rhombohedral RaPbSe2 (space group R-3m, rhombohedral) | r2SCAN+SOC | average electron effective mass: 0.23 m_e
GaAl2NP2 (space group Imm2) | vdW-DF2 | average electron effective mass: 0.15 m_e
orthorhombic Al4P2AsSb (space group Amm2, orthorhombic) | rSCAN | average electron effective mass: 0.28 m_e
triclinic GaAsS3Se (space group P1, triclinic) | MGGAC | average electron effective mass: 0.78 m_e
tetragonal KBaSeBr (space group P4/mmm, tetragonal) | GGA-PBEsol | average electron effective mass: 0.45 m_e
rhombohedral Cs2K2ZnBi2 (space group R-3m, rhombohedral) | r²SCAN | average electron effective mass: 0.23 m_e
orthorhombic SrGe4Se5 (space group Immm, orthorhombic) | r²SCAN | average electron effective mass: 0.14 m_e
HgGa2PbBr4 (space group C2/m) | GGA-PBEsol | average electron effective mass: 0.29 m_e
trigonal Al3PAs2 (space group P3m1, trigonal) | r²SCAN | average electron effective mass: 0.38 m_e
rhombohedral NaLuAs2O6 (space group R3, rhombohedral) | GGA-PBEsol | average electron effective mass: 0.84 m_e
monoclinic CdMgZnSSe2 (space group Cc, monoclinic) | r2SCAN+D4 | average electron effective mass: 0.18 m_e
cubic SrZrF6 (space group Fm-3m, cubic) | optB88-vdW (remark: doubtful) | average electron effective mass: 3.63 m_e